DFT results

1. Fe3Cu3Sn2 in P-6m2: PBE magnetic moment 0.89 μB per atom